TlBaNbSe4 in P21/m was studied in r²SCAN+rVV10, where its field gradient Vzz (Tl) equals -2.02 ×10²¹ V/m², its field gradient's asymmetry (Tl) equals 0.44, its field gradient Vzz (Ba) equals -4.98 ×10²¹ V/m², its field gradient's asymmetry (Ba) equals 0.92, its quadrupole coupling size (Ba) equals 28.4 MHz and its highest NQR line (Ba) equals 16.1 MHz.
Within r2SCAN meta-GGA, Nb2FeRu5B2 in P4/mbm is found to have a field gradient Vzz (B) of 0.19 ×10²¹ V/m², a field gradient's asymmetry (B) of 0.64, a quadrupole coupling size (B) of 0.190 MHz and a highest NQR line (B) of 0.101 MHz.
Sc2NiIrIn4 in Amm2 was studied in r2SCAN meta-GGA, where its field gradient Vzz (Ni) equals 1.29 ×10²¹ V/m², its field gradient's asymmetry (Ni) equals 0.91, its quadrupole coupling size (Ni) equals 5.05 MHz and its highest NQR line (Ni) equals 2.85 MHz.
CrNbF6 in I4/mmm was studied in r²SCAN+U, where its field gradient Vzz (Cr) equals -5.64 ×10²¹ V/m², its field gradient's asymmetry (Cr) equals 0.00, its quadrupole coupling size (Cr) equals 20.5 MHz, its highest NQR line (Cr) equals 10.2 MHz, its field gradient Vzz (Nb) equals 4.89 ×10²¹ V/m² and its field gradient's asymmetry (Nb) equals 0.00.
Cr2Ni6Ru in C2/m was studied in r2SCAN meta-GGA, where its field gradient Vzz (Cr) equals -0.89 ×10²¹ V/m², its field gradient's asymmetry (Cr) equals 0.39, its quadrupole coupling size (Cr) equals 3.24 MHz, its highest NQR line (Cr) equals 1.66 MHz, its field gradient Vzz (Ru) equals -5.09 ×10²¹ V/m² and its field gradient's asymmetry (Ru) equals 0.34.
Y3GeS2 in Immm was studied in r2SCAN meta-GGA, where its field gradient Vzz (Ge) equals 1.82 ×10²¹ V/m², its field gradient's asymmetry (Ge) equals 0.64, its quadrupole coupling size (Ge) equals 8.63 MHz, its highest NQR line (Ge) equals 1.39 MHz, its field gradient Vzz (S) equals 0.67 ×10²¹ V/m² and its field gradient's asymmetry (S) equals 0.20.
Ta4BAs in P4/mcc was studied in r2SCAN meta-GGA, where its field gradient Vzz (Ta) equals -13.4 ×10²¹ V/m², its field gradient's asymmetry (Ta) equals 0.77, its quadrupole coupling size (Ta) equals 1029 MHz, its highest NQR line (Ta) equals 207 MHz, its field gradient Vzz (B) equals 1.16 ×10²¹ V/m² and its field gradient's asymmetry (B) equals 0.00.
Within r²SCAN+rVV10, YbYCl6 in C2 is found to have a field gradient Vzz (Y) of 2.31 ×10²¹ V/m² and a field gradient's asymmetry (Y) of 0.22.
C11H17NO3S in P-1 was studied in r²SCAN+rVV10, where its field gradient Vzz (N) equals -10.1 ×10²¹ V/m², its field gradient's asymmetry (N) equals 0.40, its quadrupole coupling size (N) equals 4.97 MHz, its highest NQR line (N) equals 4.22 MHz, its field gradient Vzz (S) equals 2.45 ×10²¹ V/m² and its field gradient's asymmetry (S) equals 0.57.
ZnGa4 in Fmmm was studied in r2SCAN meta-GGA, where its field gradient Vzz (Zn) equals 3.80 ×10²¹ V/m², its field gradient's asymmetry (Zn) equals 0.83, its quadrupole coupling size (Zn) equals 11.2 MHz and its highest NQR line (Zn) equals 3.05 MHz.
MgIr in C2/m was studied in r2SCAN meta-GGA, where its field gradient Vzz (Mg) equals -1.35 ×10²¹ V/m², its field gradient's asymmetry (Mg) equals 0.30, its quadrupole coupling size (Mg) equals 6.49 MHz and its highest NQR line (Mg) equals 1.91 MHz.
Within r2SCAN meta-GGA, RhZnIn in Cmcm is found to have a field gradient Vzz (Rh) of -3.95 ×10²¹ V/m², a field gradient's asymmetry (Rh) of 0.91, a field gradient Vzz (Zn) of 10.4 ×10²¹ V/m², a field gradient's asymmetry (Zn) of 0.31, a quadrupole coupling size (Zn) of 30.6 MHz and a highest NQR line (Zn) of 9.00 MHz.
Within r2SCAN meta-GGA, Ca3(SeO4)(TeO3)2 in P21 is found to have a field gradient Vzz (Se) of -0.66 ×10²¹ V/m² and a field gradient's asymmetry (Se) of 0.38.
Within r²SCAN+rVV10, C17H13ClCuN2O6 in P-1 is found to have a field gradient Vzz (Cu) of -7.55 ×10²¹ V/m², a field gradient's asymmetry (Cu) of 0.26, a quadrupole coupling size (Cu) of 40.2 MHz, a highest NQR line (Cu) of 20.3 MHz, a field gradient Vzz (Cl) of 0.61 ×10²¹ V/m² and a field gradient's asymmetry (Cl) of 0.89.
C9H13CuN4S4 in P-1 was studied in r²SCAN+rVV10, where its field gradient Vzz (Cu) equals -5.96 ×10²¹ V/m², its field gradient's asymmetry (Cu) equals 0.30, its quadrupole coupling size (Cu) equals 31.7 MHz and its highest NQR line (Cu) equals 16.1 MHz.
C10H9Cl3IO4S4 in P-1 was studied in r²SCAN+rVV10, where its field gradient Vzz (I) equals 130 ×10²¹ V/m², its field gradient's asymmetry (I) equals 0.04, its quadrupole coupling size (I) equals 2171 MHz and its highest NQR line (I) equals 651 MHz.